Computed values

Task: estimate the DFT-PBE result for a neutral vacancy on the Se sublattice (site 3 of 4) in WSSe (Pm) (pure-element reservoirs, 24-atom supercell) (remark: doubtful: it includes the strain energy of another functional's geometry).
Answer: formation energy 2.64 eV

Q: What does SevenNet-0 (machine-learned potential) give for a neutral vacancy on the O sublattice (next to 2 Ti) in tetragonal perovskite PbTiO3 (in-plane strain: +2% biaxial, plane: (001), cell size: 40 atoms, μi = μi(pure element)) (remark: doubtful: it relaxed to a cell whose proportions differ from the given one's by over 8%)?
A: The formation energy is 4.60 eV.

Q: What does DFT-r2SCAN give for a neutral Hf-on-Zr antisite in HfZrO4 (Pmn21) (24-atom cell, from the pure elements) (remark: doubtful)?
A: The formation energy is -0.45 eV.

Task: estimate the PBE+D3(BJ) result for a neutral Ta-on-W antisite in WTaS4 (P-6m2) (pure-element reservoirs, 24-atom supercell).
Answer: formation energy -0.70 eV

Q: What does DFT-PBEsol give for a neutral Rh-on-Mn antisite in spinel MnRh2O4 (pure-element reservoirs, 28-atom supercell)?
A: The formation energy is 3.20 eV.

Task: estimate the DFT-PBE result for a neutral vacancy on the N sublattice in ordered Sc0.5Ga0.5N (R-3m) (biaxially strained by +1% in the (0001) plane ({111} in cubic notation), cell of 28 atoms, elemental reference states).
Answer: formation energy 3.10 eV

Q: What does PBE+D3(BJ) give for a neutral native Ag interstitial in AgSbBr4 (P2/m) (pure-element reservoirs, 24-atom supercell)?
A: The formation energy is 1.38 eV.

Task: estimate the PET-OMat-S (machine-learned potential) result for a neutral N vacancy (site 2 of 2) in Ti5C2N3 (C2/m) (30-atom cell, from the pure elements).
Answer: formation energy 2.67 eV